formula  symmetry  case  functional  K<sub>0</sub> [GPa]  experiment
InPO<sub>4</sub>·H<sub>2</sub>O  P-1, No. 2  -  r2SCAN+rVV10  63  -
Zr<sub>5</sub>GeSb<sub>3</sub>  P6<sub>3</sub>/mcm, No. 193  -  DFT (PBEsol)  126  -
CdInAlS<sub>4</sub>  I-4, No. 82  -  r2SCAN+rVV10  40  -
CeZr<sub>2</sub>Pb  Cmcm, No. 63  -  r2SCAN meta-GGA  64  -
InSbS  C2/m, No. 12  -  r2SCAN+rVV10  20  -
K5Au4Cd4  I4/m  -  r2SCAN meta-GGA  22  -
wurtzite lithium bromide  -  -  r2SCAN+rVV10  22  LiBr (Fm-3m): bulk modulus = 23.8 GPa
Nb<sub>2</sub>PdAl<sub>3</sub>  P6<sub>3</sub>/mmc, No. 194  -  r2SCAN meta-GGA  168  -
SrCu3Mn4O12  Im-3  -  r2SCAN+U  217  -
Sr<sub>2</sub>BiVO<sub>6</sub>  Cmc2<sub>1</sub>, No. 36  -  r2SCAN+U  58  -
SrPd3As2  C2/m  -  r2SCAN meta-GGA  102  -
La4PdCu3  Pmm2  -  DFT (PBEsol)  54  -
Pr<sub>3</sub>Mg<sub>2</sub>Ga<sub>9</sub>  Immm, No. 71  -  r2SCAN meta-GGA  70  -
CaTa<sub>4</sub>VO<sub>12</sub>  P1, No. 1  -  r2SCAN+U  128  -
Th<sub>3</sub>Hg<sub>2</sub>C  Pmmn, No. 59  -  DFT (PBEsol)  84  -
Pt<sub>2</sub>ZnGa<sub>2</sub>  P-3m1, No. 164  -  r2SCAN+rVV10  162  -
Sc2V4O9  P-3c1  -  r2SCAN meta-GGA  204  -
B11 TiAg  P4/nmm  -  r2SCAN meta-GGA  120  -
Li<sub>5</sub>InSn  R3m, No. 160  -  r2SCAN+rVV10  30  -
Cu2ZnGa  Fm-3m  -  r2SCAN meta-GGA  133  -
Zr<sub>5</sub>Sn<sub>3</sub>  P6<sub>3</sub>/mcm, No. 193  -  r2SCAN meta-GGA  111  -
Sr2ZnWO6  P21/c  -  r2SCAN meta-GGA  151  -
Ba<sub>2</sub>CaCoCr<sub>2</sub>F<sub>14</sub>  C2/c, No. 15  -  r2SCAN+U  69  -
stannite-type copper zinc germanium sulfide  -  -  r2SCAN+rVV10  87  -
skutterudite Sn<sub>3</sub>Ir<sub>2</sub>Te<sub>3</sub>  -  -  r2SCAN+rVV10  98  -
AgMgInSe<sub>3</sub>  Cm, No. 8  -  r2SCAN+rVV10  52  -
ZrRh<sub>3</sub>B  Pm-3m, No. 221  -  r2SCAN meta-GGA  236  -
tricalcium aluminate (Ca<sub>3</sub>Al<sub>2</sub>O<sub>6</sub>)  I4/mmm, No. 139  -  r2SCAN meta-GGA  150  -
Ag<sub>10</sub>Si<sub>4</sub>O<sub>13</sub>  P-1, No. 2  -  r2SCAN+D4  83  -
MgSnF6  R-3  no spin  r2SCAN meta-GGA  23  -
CaOsO<sub>3</sub>  Pnma, No. 62  -  r2SCAN meta-GGA  199  -
LiMn6O12  P1  -  r2SCAN meta-GGA  64  -